Calculated properties

r2SCAN meta-GGA gives the Ga_{Cd} defect (next to 3 S and 1 Se) in Cd₂Zn₄S₅Se [Pm, No. 6] (1-in-4 replacement) a unit-cell parameter a of 6.925 Å, a lattice parameter b of 3.925 Å, a unit-cell edge length c of 9.618 Å, an avg. dopant–NN distance (4 neighbors) of 2.477 Å and a ΔV_atom/V_atom of -0.379 %.
r2SCAN meta-GGA gives the Hg_{Zn} defect in Sc₃Cu₂Zn [P4/mmm, No. 123] (1-in-4 replacement) a unit-cell parameter a of 3.274 Å, a unit-cell edge length c of 9.964 Å, an avg. dopant–NN distance (8 neighbors) of 2.948 Å and a ΔV_atom/V_atom of 1.415 %.
r2SCAN meta-GGA gives Zr₃InB [Pm3̄m, No. 221] a unit-cell parameter a of 4.657 Å.
DFT (PBEsol) gives the Nb_{Bi} defect in Bi₂O₂Te (bismuth oxytelluride) [I4/mmm, No. 139] (1-in-10 replacement) a unit-cell parameter a of 3.948 Å, a unit-cell edge length c of 12.49 Å, an avg. dopant–NN distance (4 neighbors) of 1.992 Å and a ΔV_atom/V_atom of -2.019 %.
DFT (PBEsol) gives a slab model of the (001) surface of MgTaGe (thickness t ≈ 14 Å (ordered-cell indices)) a unit-cell parameter a of 3.966 Å, a mean nearest-neighbour distance of 2.756 Å and a thickness between the outermost atoms of 11.64 Å.
r2SCAN meta-GGA predicts that a vanadium substitutional on Pd in TaPd₂ [Immm, No. 71] (1-in-18 replacement) has a unit-cell parameter a of 2.861 Å, a lattice parameter b of 3.864 Å, a unit-cell edge length c of 8.457 Å, an avg. dopant–NN distance (12 neighbors) of 2.801 Å and a ΔV_atom/V_atom of 0.336 %.
r2SCAN meta-GGA predicts that Ru substituting for Rh (next to 12 Rh) in TaRh7 [Fm-3m] (1 in 28) has a unit-cell parameter a of 7.667 Å, an avg. dopant–NN distance (12 neighbors) of 2.695 Å and a ΔV_atom/V_atom of -0.079 %.
r2SCAN meta-GGA gives the Cd_{Ag} defect in TiMo₅IrAg [Pmm2, No. 25] (1-in-4 replacement) a unit-cell parameter a of 5.006 Å, a lattice parameter b of 5.027 Å, a unit-cell edge length c of 4.983 Å, an avg. dopant–NN distance (12 neighbors) of 2.827 Å and a ΔV_atom/V_atom of 0.370 %.